When BaMg$_{2}$S$_{3}$ in Immm, no. 71 is calculated with G0W0 from r2SCAN (with r2SCAN's spin-orbit coupling added), the computed spin-orbit-corrected G0W0 minimum direct gap is 4.09 eV and the computed difference between the direct and fundamental band gaps (G0W0+SOC) is 0.34 eV.
We ran r2SCAN+rVV10 on ScSnTi in P4/nmm, no. 129 and found that its largest atomic magnetic moment is 0.80 μB, its magnetic polarization J is 0.00 T, its magnitude of the spin polarisation of the Fermi-level density of states is 0.00 % and its lowest energy among non-FM spin configurations, referenced to FM is -5 meV per magnetic atom.
When NpO$_{6}$Ti$_{2}$ in C2/m, no. 12 is calculated with Boltzmann equation in r2SCAN+U, the wave-like tunneling fraction of the lattice thermal conductivity at 300 K from the Boltzmann transport equation with r2SCAN+U is 6.00 % and the average frequency-normalised phonon broadening at 300 K from r2SCAN+U Boltzmann transport calculations is 2.59 %.
We ran derived from AMSET without the carriers' screening of phonons (r2SCAN's bands fitted to HSE06's, with spin-orbit coupling), and from the phonons' Boltzmann equation (r2SCAN+rVV10) on CdMg$_{4}$Se$_{5}$ in I$\bar{4}$, no. 82 (temperature: 300) and found that its figure of merit zT at 600 K and optimal electron doping, with κ$_{l}$ scaled from its 300 K value is 0.054.
We ran HSE06 on MgMo$_{2}$O$_{4}$ in Fd$\bar{3}$m, no. 227 and found that its computed smallest direct band-gap energy E$_{g}$,dir is 2.62 eV, its computed band gap including spin-orbit coupling is 2.62 eV, its crystallographic density D$_{x}$ is 5.71 g/cc and its ΔE vs. competing phases is 121 meV per atom.
We ran r2SCAN on the (001) surface plane of S$_{4}$Sc$_{8}$Se$_{3}$ in C2/m, no. 12 and found that its surface energy is 0.63 J/m^2.
We ran Boltzmann equation in r2SCAN+rVV10, with Ba's mass set to 87.6 on As$_{4}$Ba$_{3}$Si$_{2}$ in C2/c, no. 15 (temperature: 300, grain: 20, mass of: Ba, mass: 87.6) and found that its average lattice thermal conductivity at 300 K (BTE, r2SCAN) with the atomic mass of one element changed is 1.83 W m⁻¹ K⁻¹, its maximum directional κ$_{L}$ at 300 K from the r2SCAN phonon Boltzmann transport equation with one element's mass modified is 2.24 W m⁻¹ K⁻¹, its smallest principal component of the lattice thermal conductivity tensor at 300 K from the Boltzmann transport equation with r²SCAN and a modified mass for one element is 1.60 W m⁻¹ K⁻¹, its ratio of κ$_{ph}$ along the most conductive direction to that along the least conductive at 300 K with one element assigned a different mass (Boltzmann transport, r²SCAN meta-GGA) is 1.40, its r2SCAN BTE isotope-pure κ$_{ph}$ at T = 300 K, averaged over directions, with one element assigned a different mass is 1.84 W m⁻¹ K⁻¹ and its mean fractional linewidth ⟨Γ/ω⟩ at T = 300 K from the phonon BTE (r2SCAN, one element assigned a different mass) is 1.60 %.
When Ba3TaP3O in Pnma is calculated with strained cells' levels (r2SCAN, without spin-orbit coupling), the hole deformation potential Ξ$_{h}$ is 2.5 eV.
We ran r2SCAN on Ag$_{2}$CuS$_{4}$Sb in I$\bar{4}$2m, no. 121 and found that its average volume per atom is 22.4 Å3/atom.
We ran the Bethe-Salpeter equation for an X-ray absorption spectrum (on r2SCAN's bands) on AlAs$_{2}$LiO$_{7}$ in C2, no. 5 (remark: at one of O's 4 sites) and found that its Bethe–Salpeter O 1s photoabsorption cross section at the lowest-energy peak is 2.49 Mb.
We ran r2SCAN on In$_{3}$Pd$_{2}$ in P$\bar{3}$m1, no. 164 and found that its shear elastic modulus is 44 GPa and its modulus of elasticity is 116 GPa.
When SbScSe$_{2}$ in R$\bar{3}$m, no. 166 is calculated with Meep, on r2SCAN+rVV10, the wire-grid polarizer extinction ratio at 248 nm is 23.9 dB and the 248 nm transmittance as a wire-grid polarizer is 44 %.
We ran Meep, on r2SCAN on Fe$_{5}$Ir$_{3}$ in P4/mmm, no. 123 and found that its contrast of the reticle's dense line/space pattern is 93.6 % and its best focus (BF) difference between two pitches on the photomask is 11.4 nm.
When CuGeAsTe in R3m is calculated with HSE06+D3, the crystallographic density D$_{x}$ is 5.99 g/cc and the ΔE vs. competing phases is 72 meV per atom.
When orthorhombic tritantalum pentanitride is calculated with HSE06, the lattice thermal conductivity along the a axis at 300 K from the Boltzmann transport equation with HSE06 is 17.88 W m⁻¹ K⁻¹, the bb component of the lattice thermal conductivity tensor at 300 K (BTE with HSE06 force constants) is 11.69 W m⁻¹ K⁻¹, the BTE-predicted c-direction phonon thermal conductivity κ$_{ph}$ at 300 K in HSE06 is 14.76 W m⁻¹ K⁻¹, the Λ$_{50}$ at 300 K (phonon BTE, HSE06) is 79.2 nm, the Tr(κ$_{L}$)/3 of the isotope-pure crystal at 300 K from the phonon Boltzmann equation with HSE06 is 14.78 W m⁻¹ K⁻¹ and the 4-phonon scattering normalised by total scattering for heat-transporting modes at 300 K (phonon Boltzmann equation, HSE06 hybrid DFT) is 5.1 %.
We ran r2SCAN on HfTi4Bi4 in I4/m and found that its bandwidth of hyperbolic dispersion is 0.00 eV, its chroma in the L*a*b* color space is 4, its CIELAB lightness is 73.6, its CIE a* is -2, its colour coordinate b* is 3 and its lowest principal plasma energy is 1.40 eV.